ScGaAl2O6 (scandium gallium aluminum oxide) (R3) / DFT (PBEsol) / theoretical band gap 4.1 eV
K2AlBZrO6 (R3m) / GW (G0W0 from PBE) / theoretical band gap 5.3 eV